DFT results

[PET-OMAD-S (machine-learned potential)] As2CdTi [#160] (remark: without LO-TO splitting): highest zone-center phonon = 303 cm-1